Simulation summary

## BiK2Cs (Fm-3m)
mBJ results
calculated minimum direct gap minus fundamental gap with the modified Becke–Johnson potential: 0.00 eV

## LiScZrO4 (P2/c)
r²SCAN results
crystallographic density Dx: 4.00 g/cm^3
energy above the convex hull of competing phases: 25 meV atom⁻¹
E_coh per atom: 6.67 eV/atom

## CrV4C4 (I4/m)
r²SCAN results
crystallographic density Dx: 5.66 g/cm^3
energy above the convex hull of competing phases: -1 meV atom⁻¹
E_coh per atom: 6.39 eV/atom
N(EF): 0.39 per eV per atom

## Hg3Na5 (I4/mcm)
GGA-PBE results
net magnetization: 0.00 μ_B/atom

## MoLi3Cl6 (R3m)
r2SCAN+D4 results
E_f: -1.71 eV/atom

## BPO4 (boron phosphate) (P-43n), gap: G0W0, wavelength: 157, thickness: 500
r2SCAN with independent particles and G0W0's gap, at 157 nm results
index of refraction at λ = 157 nm (if hν is below the direct bandgap): 1.54
birefringence at 157 nm (if below the direct band gap): 0.000

## half-Heusler YNiBi (F-43m)
r2SCAN+rVV10 results
K0: 91 GPa

## Pd3NpSi2 (Imma)
GGA-PBE results
crystallographic density Dx: 9.92 g/cm^3
energy above the convex hull of competing phases: 95 meV atom⁻¹
E_coh per atom: 4.76 eV/atom
N(EF): 1.13 per eV per atom

## CoVSi (Pnma)
GGA-PBE results
K0: 212 GPa

## Li2NaP (Fm-3m)
r2SCAN+rVV10 results
crystallographic density Dx: 1.88 g/cm^3
energy above the convex hull of competing phases: 21 meV atom⁻¹
E_coh per atom: 2.64 eV/atom

## Ag2S4O13 (C2)
r2SCAN+rVV10 results
net magnetization: 0.00 μ_B/atom

## CoFe5B2 (C2/m)
r²SCAN results
crystallographic density Dx: 7.49 g/cm^3
energy above the convex hull of competing phases: 47 meV atom⁻¹
E_coh per atom: 5.24 eV/atom
N(EF): 0.36 per eV per atom

## K2TlAc3Se6 (I41/amd)
r2SCAN+rVV10 results
volume: 33.0 Å³/atom

## KCsTeBr4 (Pmmm)
r²SCAN results
crystallographic density Dx: 3.58 g/cm^3
energy above the convex hull of competing phases: 68 meV atom⁻¹
E_coh per atom: 2.60 eV/atom

## Sb2Te2S (P-3m1)
r2SCAN+D4 results
calculated E_gap: 0.38 eV

## Ti3V2Ir2Si (P-4m2)
GGA-PBE results
volume: 14.5 Å³/atom